DFT results

Compound & Case & Functional & Remark & Mg 2p3/2 CLS relative to the substrate component [eV] \\
\hline
MgO with a hydroxylated (111) face carrying bridging OH at an areal density of 13.1 nm⁻² & surface Mg atom (bonded to 5 O, and to O of the adsorbate; 1.1 Å below the adsorbate-free surface's top heavy atom; one of 3 alike) beside reacted atomic O (turned into HO2 (with OH from the slab, on Mg)), surface concentration Γ = 1.09 nm⁻² & HSE06 ΔSCF on r2SCAN+rVV10 geometries & other products may be lower & 0.12 \\